beta-silicon carbide, Bi at the C position (Bi_C), charge +1, no free-carrier scattering; r2SCAN + T-matrix and Boltzmann transport (remark: this method missed its lab check on dopants that give free carriers; the defect's scattering is probably a little low); kL (300 K, defect conc. 1e17 cm⁻³) 500 W/mK; κ_lat(300 K) at a defect concentration of 1×10¹⁸ cm⁻³ 473 W/mK; lattice thermal conductivity κl (300 K, 1e19 defects/cm³) 358 W/mK; lattice thermal conductivity (LTC) with 1 × 10^20 defects/cm^3 at room temperature 150 W/mK